DFT results

Within RPBE//rev-vdW-DF2, AlRh (110) (#221) (remark: not checked against measurements) is found to have a vacuum work function of 4.72 eV.
Al2Cu (112) (#140) (outer planes as cut: Al/Al/Al2Cu2/Al at depths of 0.0/0.8/1.4/2.1 Å, axes: 6.0 × 6.0 × 4.9 Å) was studied in RPBE//rev-vdW-DF2 (remark: not checked against measurements), where its vacuum work function equals 4.06 eV.
Within rev-vdW-DF2, Pd2Si (10-11) (#189) (outer planes as cut: Pd/Pd/Pd/Si at depths of 0.0/0.3/0.8/1.0 Å) (remark: not checked against measurements) is found to have a vacuum work function of 4.81 eV. In experiments on Pd2Si (P-62m), the work function is 5.1 eV.
Within r2SCAN+rVV10, Rh(111) with one in four surface atoms substituted by Ru (remark: the program warned about an electronic state; the slab's magnetism may be an artefact; the added element's arrangement is assumed) is found to have a vacuum work function of 5.24 eV.
Cu_ML/Mo(110) (pseudomorphic) was studied in r2SCAN+rVV10 (remark: the added element's arrangement is assumed), where its vacuum work function equals 4.40 eV.
The (9 -1 1) face of Pb (#225) (unreconstructed (100) vicinal) was studied in RPBE on rescaled PBEsol geometries (remark: not checked against measurements), where its vacuum work function equals 3.59 eV.
Within r2SCAN+rVV10, Ta(110) with Sn in a quarter of its top layer (remark: the added element's arrangement is assumed) is found to have a vacuum work function of 4.42 eV.
Ni2Si (011) (#62) (outer planes as cut: Ni2/Ni2/Ni2/Si2 at depths of 0.0/0.3/1.2/1.4 Å, axes: 5.0 × 3.7 × 7.0 Å) was studied in RPBE//rev-vdW-DF2 (remark: not checked against measurements), where its vacuum work function equals 4.61 eV. Measurements on Ni2Si (Pnma) find a work function of 4.9 eV.
WSi2 (310) (C11b structure, unreconstructed, vicinal to (110)) was studied in RPBE on rescaled PBEsol geometries (remark: not checked against measurements), where its vacuum work function equals 4.54 eV.
CoSi2 (221) (structure: fluorite (C1), reconstruction: none, vicinal to: (111), terrace termination: full Si-Co-Si layer, edge termination: third lowest in PBEsol energy at mid-range μ, least coordinated atom: Co (CN 4), Si deficiency relative to bulk and terraces: 1 per period) was studied in r2SCAN+rVV10 on rescaled PBEsol geometries (remark: not checked against measurements; run without spin, though a magnetic state lies lower), where its vacuum work function equals 4.77 eV.
Within r2SCAN+rVV10, Ru(0001) with Mn in a quarter of its top layer (remark: the added element's arrangement is assumed) is found to have a vacuum work function of 4.92 eV.
Within r2SCAN+rVV10//rev-vdW-DF2, ZrSi2 (011) (#63) (outer planes as cut: Zr/Si2/Zr/Si at depths of 0.0/0.5/1.0/1.2 Å, axes: 3.7 × 14.8 × 3.7 Å) (remark: not checked against measurements) is found to have a vacuum work function of 3.85 eV. Measurements on ZrSi2 (Cmcm) find a work function of 3.8 eV (298 K).
Within r2SCAN+rVV10//rev-vdW-DF2, TiSi2 (110) (#70) (outer planes as cut: Si2/Ti2/Si2/Si2 at depths of 0.0/0.7/1.4/2.1 Å, axes: 4.8 × 8.3 × 8.5 Å) (remark: not checked against measurements) is found to have a vacuum work function of 4.20 eV. As measured, TiSi2 (Fddd) has a work function of 3.95 eV.
Within DFT-PBEsol, TiN (153) (#225) (unreconstructed, vicinal to N-ended (111), second lowest-energy edge termination in PBEsol at midway chemical potentials, whose least coordinated atom is N with 2 neighbours, stoichiometric) (remark: not checked against measurements) is found to have a vacuum work function of 5.91 eV. When TiN (Fm-3m) is measured, the work function is 4.7 eV.
Within RPBE, two layers of pseudomorphic Co on Cu(111) (remark: the added element's arrangement is assumed) is found to have a vacuum work function of 4.66 eV.
Within r2SCAN+rVV10//rev-vdW-DF2, the (110) surface of PdAl (P213) (outer planes as cut: AlPd/Pd/Pd/AlPd at depths of 0.0/0.7/1.0/1.7 Å) (remark: not checked against measurements) is found to have a vacuum work function of 4.58 eV.
NiSi2 (331) (fluorite structure, unreconstructed, terrace ending in a whole Si-Ni-Si layer, vicinal to (111), second lowest-energy edge termination in PBEsol at midway chemical potentials, whose least coordinated atom is Ni with 4 neighbours, with 1 fewer Si atom per period than the crystal and its terraces would have) was studied in LDA on rescaled PBEsol geometries (remark: not checked against measurements), where its vacuum work function equals 4.92 eV.
bare θ-TaN(0001), ending in Ta was studied in r2SCAN on r2SCAN+rVV10 geometries, where its vacuum work function equals 5.14 eV.
Al3Nb (103) (#139) (outer planes as cut: Al/Al/Al/Nb at depths of 0.0/0.6/1.2/1.7 Å, axes: 3.8 × 3.8 × 8.6 Å) was studied in optB88-vdW//rev-vdW-DF2 (remark: not checked against measurements), where its vacuum work function equals 3.99 eV.
Within DFT-PBEsol, Ta_ML/W(110) (pseudomorphic) (remark: the added element's arrangement is assumed) is found to have a vacuum work function of 4.85 eV.
Within optB88-vdW//rev-vdW-DF2, the (10-13) surface of VSi2 (P6222) (outer planes as cut: Si2/V/Si2/Si at depths of 0.0/0.3/0.6/0.9 Å) (remark: not checked against measurements) is found to have a vacuum work function of 4.60 eV. Measurements on VSi2 (P6222) find a work function of 3.2 eV (298 K).
Within r2SCAN+rVV10, bare ZrN(100) is found to have a vacuum work function of 2.30 eV.
The (010) surface of PtSi (Pnma) (axes: 5.7 × 3.6 × 6.0 Å) was studied in r2SCAN+rVV10//rev-vdW-DF2 (remark: not checked against measurements), where its vacuum work function equals 5.05 eV. Experiment gives PtSi (Pnma) a work function of 4.97 eV.
Within RPBE, Pt(110)-(1×2), with missing rows is found to have a vacuum work function of 5.27 eV.